Computed values

LaRh<sub>2</sub>Al<sub>5</sub> (space group #71) | r2SCAN | average volume of lanthanum atoms by Bader partitioning: 22.8 Å^3 | average volume of rhodium atoms by Bader partitioning: 34.6 Å^3 | average volume of aluminum atoms by Bader partitioning: 10.8 Å^3
Zr<sub>2</sub>TaAlB<sub>8</sub> (space group #191) | r2SCAN | average volume of zirconium atoms by Bader partitioning: 11.9 Å^3 | average volume of tantalum atoms by Bader partitioning: 11.3 Å^3 | average volume of aluminum atoms by Bader partitioning: 4.3 Å^3 | average volume of boron atoms by Bader partitioning: 9.4 Å^3
K<sub>2</sub>InTe<sub>2</sub> (space group #36) | r²SCAN+rVV10 | average volume of potassium atoms by Bader partitioning: 22.9 Å^3 | average volume of indium atoms by Bader partitioning: 29.9 Å^3 | average volume of tellurium atoms by Bader partitioning: 54.8 Å^3
C<sub>18</sub>H<sub>18</sub>INOS (space group #2) | r²SCAN+rVV10 | average volume of carbon atoms by Bader partitioning: 10.1 Å^3 | average volume of hydrogen atoms by Bader partitioning: 6.3 Å^3 | average volume of oxygen atoms by Bader partitioning: 14.5 Å^3 | average volume of nitrogen atoms by Bader partitioning: 10.8 Å^3 | average volume of sulfur atoms by Bader partitioning: 24.8 Å^3 | average volume of iodine atoms by Bader partitioning: 55.8 Å^3